Calculated properties

Ga3BP4 in R3m, rhombohedral, P = 10 GPa / HSE06 hybrid DFT / calculated energy gap: 1.40 eV
In2Ga2AlN5 in R3m, rhombohedral / HSE12 / calculated energy gap: 1.97 eV
VWCN in Amm2, orthorhombic / HSE06 hybrid DFT / calculated energy gap: 0.00 eV
Ba2SrIn3Sn3H3 in R3, rhombohedral / HSE06 hybrid DFT / calculated energy gap: 0.83 eV